With GGA-PBE, we obtain for As substituting for P (next to 3 Al and 1 P) in GaAlP2 (R3m) (1 in 14) an energy of substitution of 0.34 eV.

Calculations on a (001)-oriented surface of rock-salt zirconium(III) nitride (#225) (20.5 Å slab) with PET-MAD-S 1.6 (machine-learned potential) yield a specific surface energy of 1.41 J m⁻².